Crystal  Space group  Case  Functional  Computed lowest direct bandgap [eV]
LiYPtPb  F-43m, no. 216  at the lattice parameters of LiYPtSn  HSE06 hybrid DFT  1.140